crystal, space group, expt., functional, remark, result
PdBr2, C2/m, PdBr2 (P21/c): formation enthalpy -104.2 kJ/mol (298 K), r2SCAN+rVV10, -, ΔEf -0.37 eV atom⁻¹
CoNiSi, Pnma, -, DFT (r2SCAN), the magnetic order is undecided, maximum local magnetic moment 1.18 μB; magnetization 0.00 T; spin polarization ratio at the Fermi energy (absolute value) 0.0 %; energy change from FM to the most stable non-FM ordering -2 meV per magnetic atom
ramsdellite TiO2, Pnma, "density 3.87 g/cm³ (TiO2-R (ramsdellite)); TiO2 (anatase, I41/amd): smallest direct gap 3.5 eV", hybrid DFT (HSE06), -, calculated minimum direct band gap 4.27 eV; ρ 3.89 g/cm3; formation energy with respect to competing phases 62 meV atom⁻¹
B2 LaTl, -, -, DFT-PBE, -, calculated VBM–CBM gap 0.00 eV
HfNbSnB, P-3m1, -, DFT-PBE, -, magnetic moment per atom 0.00 Bohr magnetons per atom
Li7Sn, Im-3m, -, DFT-PBE, -, magnetic moment per atom 0.00 Bohr magnetons per atom
ThGeF8, P2_1/m, -, r2SCAN+rVV10, -, magnetic moment per atom 0.00 Bohr magnetons per atom
YPd3Si2, Imma, -, DFT (r2SCAN), -, bulk modulus B 152 GPa
NiTcO3, R-3, -, PBE+U, -, ρ 6.41 g/cm3
MnCr2O6, Pnnm, -, DFT (r2SCAN), -, ρ 5.04 g/cm3; formation energy with respect to competing phases 9 meV atom⁻¹; atomisation energy per atom 5.14 eV atom⁻¹; density of states at the Fermi energy 0.10 per eV per atom
Sb2Si2O7, Imm2, -, hybrid DFT (HSE06), -, calculated VBM–CBM gap 5.53 eV
ScTeBr, Pmmn, -, hybrid DFT (HSE06), -, calculated VBM–CBM gap 1.29 eV
ordered Sr0.5Ca0.5AgP, P-3m1, -, hybrid DFT (HSE06), -, volume per atom 22.2 Å^3/atom
Cd2PdI6, F222, -, DFT-PBE, -, magnetic moment per atom 0.00 Bohr magnetons per atom
RbVTe2, R-3m, -, DFT-PBE, -, magnetic moment per atom 0.50 Bohr magnetons per atom
KPd2F6, R-3, -, hybrid DFT (HSE06), -, ΔEf -1.74 eV atom⁻¹